[rev-vdW-DF2] a-SiO₂ (4.1 OH/nm²), band of the Si-C stretch of CH3 bonded to Si (mixed with the motion of the slab's own bonds; one mode per cell) at the reacting site after the step O-H* + SiMe3Cl → O-SiMe3* + HCl, 1.5 nm² cell (remark: one small patch, and a learned potential made the glass; the product may have lower forms): average length of the stretching bonds = 1.866 Å
[PBEsol] otherwise H-covered Si(110), band of the Si-H stretch of SiH bonded to Si (one mode per cell) at the reacting site after the step Si2H5* → SiH* + SiH4(g) (at two bonded surface atoms (Si-Si2H5 and Si-H)), 1.3 nm² cell (remark: the product may have lower forms): average length of the stretching bonds = 1.528 Å